Al3NP2 (P63mc), neutral Al-on-P antisite (site 1 of 2), 48-atom cell, from the pure elements; PET-OMAD-S (machine-learned potential); formation energy E$_{f}$ 3.66 eV
La2YScO6 (P21/c), (010) surface, 8.9 Å film; PBEsol; E$_{vac}$ − E$_{VBM}$ 5.42 eV
CdAg$_{2}$SiS$_{4}$ (I$\bar{4}$2m); PBEsol; lowest Γ-point phonon frequency excluding acoustic modes (imaginary reported as negative) 36.93 cm⁻¹
Ca$_{2}$AsI (R$\bar{3}$m), (11$\bar{2}$0) face, film 6.5 angstroms in thickness; AM05; EA 2.32 eV
Ga$_{4}$Cd$_{3}$PtSr$_{2}$ (P$\bar{4}$m2); HSE06; electronic DOS in a window of about ±0.4 eV centered on the Fermi energy 0.356 states/eV per atom
ordered In$_{0.2}$Al$_{0.8}$Sb (I$\bar{4}$m2), (100) face, film 4.4 angstroms in thickness; WC; EA 3.55 eV
PbSn$_{3}$F$_{12}$ (P4/mmm); Hartree-Fock (remark: doubtful: it includes the strain energy of another functional's geometry); ΔE$_{mix}$ vs. Fm$\bar{3}$m SnF$_{3}$ and Fm$\bar{3}$m PbF$_{3}$ -30.49 meV per atom
Al$_{3}$Co$_{3}$Ru$_{3}$Zr$_{2}$Hf (Imm2); r²SCAN; Θ$_{D}$ (elastic) 482.7 K
InHBr (C2/m), (001) face, film 4.5 angstroms in thickness; HSE06; calculated lowest direct bandgap 3.726 eV
Al$_{2}$AgPtTi$_{2}$ (P$\bar{6}$m2), (11$\bar{2}$0) face, film 4.4 angstroms in thickness; r2SCAN+SOC; electron work function 4.60 eV
Pu (Fddd), (010) surface, 12.4 Å film; PBEsol; electronic DOS in a window of about ±0.2 eV centered on the Fermi energy 2.594 states/eV per atom
BiSc$_{2}$SbO$_{8}$ (Immm); HSE06; ΔH$_{f}$ -2.20 eV/atom
Li3Ba2NbN4 (C2/c), (001) surface, 19.1 Å film; r²SCAN; EA 1.06 eV
Y2PTe (R-3m), As substituting for P, 7.69% As; r²SCAN; lattice parameter along the a axis 4.132 angstrom; c 21.13 angstrom; mean dopant–neighbour distance over the 6 closest atoms 2.867 angstrom; atomic volume change ΔΩ/Ω$_{0}$ 0.310 %
Ir$_{5}$Sc$_{4}$Y (P4/mmm), neutral scandium-on-yttrium antisite (Sc$_{Y}$), 40-atom simulation cell; MS0; calculated energy of the lowest unoccupied state relative to the highest occupied state 0.000 eV
RuCu$_{7}$V (Imm2); r²SCAN; average volume per atom 12.1 Å3/atom
Mg2AgInS4 (Cm); r²SCAN; lattice parameter along the a axis 14.79 angstrom; lattice constant b 4.066 angstrom; c 7.065 angstrom
VHgO$_{3}$ (P$\bar{1}$); r2SCAN+D3(BJ) (remark: doubtful); orientationally averaged effective hole mass (harmonic average) 0.967 m0
Al$_{2}$Cu$_{3}$Y (Cmcm), neutral copper-on-aluminum antisite (Cu$_{Al}$), 24-atom simulation cell; HSE06; electronic DOS in a window of about ±0.4 eV centered on the Fermi energy 0.357 states/eV per atom
1T-VTe$_{2}$ (P$\bar{3}$m1), antimony-on-vanadium substitution (Sb$_{V}$), sublattice concentration 1/9; vdW-DF2; electronic DOS in a window of about ±0.4 eV centered on the Fermi energy 0.755 states/eV per atom; spin polarisation of the electronic states near the Fermi level 50.28 %; net spin magnetic moment per cell 11.27 μB; largest local spin magnetic moment μ$_{spin}$ 1.599 μB
BaCaIr2N2 (P-4m2), neutral Ca-on-Ir antisite, 24-atom cell, from the pure elements; r2SCAN+D3(BJ)-ATM+SOC (remark: doubtful: it includes the strain energy of another functional's geometry); formation energy E$_{f}$ 0.71 eV
UReO6 (P4/mmm); HSE06; electronic DOS in a window of about ±0.4 eV centered on the Fermi energy 0.338 states/eV per atom
HfSr$_{2}$S$_{4}$ (Pbam), (100) face, film 7.3 angstroms in thickness; PBEsol; surface energy γ 0.87 J/m2
Cu2MoBr6 (R-3), sheet, 2 layers; TM; electron work function 5.74 eV